First-principles data

r²SCAN run on NaCoNp2O8 [Cmmm] finished: volume = 12.7 Å³/atom
r2SCAN+rVV10 run on C₈H₆O₅Zn [C2/c] finished: energy above hull = 148 meV/atom, cohesive energy = 5.20 eV/atom, density = 2.07 g/cm³
r²SCAN run on ScZr₂Rh [I4/mmm] finished: states at the Fermi level per eV per atom of its element (Sc 3d) = 0.82, states at the Fermi level per eV per atom of its element (Zr 4d) = 1.29, states at the Fermi level per eV per atom of its element (Rh 4d) = 0.62
r²SCAN run on MgCu₁₄Si [Amm2] finished: resistivity times mean free path along worst axis = 12.0 ×10⁻¹⁶ Ω m²
r2SCAN+U+rVV10 run on CsMnICl₆ [C2] finished: other spins edge below the valence band top = 0.05 eV, other spins edge above the conduction band bottom = 1.92 eV
r²SCAN run on Sc₄NiPt₃ [Pmmm] finished: states at Fermi level with spin-orbit coupling = 0.60 per eV per atom, cohesive energy with spin-orbit coupling = 5.59 eV/atom
r2SCAN+rVV10 run on C₁₀H₂₀O₇ [P1̄] finished: distance to the next valence band = 0.05 eV
r2SCAN+rVV10 run on C₈H₁₆O₆S₄Sn [C2/c] finished: mean Bader charge (Sn) = 2.22 e, mean Bader charge (H) = 0.11 e, mean Bader charge (C) = 0.29 e, mean Bader charge (O) = -1.27 e, mean Bader charge (S) = 0.34 e